First-principles data

Q: What does DFT (r2SCAN) give for ThFe2Al10 (space group Cmcm)?
A: The ratio of the second-greatest to the greatest of the three principal plasma energies is 0.95, the share of sunlight that a flat surface absorbs is 38 %, the transmittance of daylight through a film 10 nm thick is 11 %, the plasmonic quality −ε1/ε2 at 532 nm is 0.09, the reflectance at 532 nm is 63 % and the contrast of the reflectance between polarisations at 532 nm is 6 points.

Task: estimate the DFT (r2SCAN) result for Fe4Zn9 (space group I-43m).
Answer: shear modulus 52 GPa and Young's modulus 135 GPa